First-principles data

tetragonal lithium strontium copper oxide LiSr2CuO4 [P4/mmm] was studied in r²SCAN+D4 (remark: doubtful), where its static dielectric constant equals 14.
Within hybrid DFT (HSE06), rhombohedral indium gallium phosphide InGa4P5 [R3m] (cell parameters taken from InGa4As5) is found to have a calculated band gap of 1.3 eV.